Calculated properties

tetragonal Al₂MnTi [P4/mmm]
functional: r²SCAN
magnetization M: 0.77 μB/atom

MgAgAu6 [P-6m2]
functional: r²SCAN
bare intraband plasma frequency ħω_p: 7.48 eV
lowest unscreened intraband plasma energy over electric-field directions: 7.23 eV
plasmonic figure of merit −ε′/ε″ at 633 nm: 2.7
total solar absorptance of an opaque surface: 20 %
fraction of daylight transmitted by a 10-nm-thick film: 45 %
spectral width of the indefinite-permittivity range: 0.00 eV